Computed values

crystal, symmetry, case, theory, density [g/cm³]
Cs2Ag2BrCl5, I4mm, no spin, HSEsol, 4.50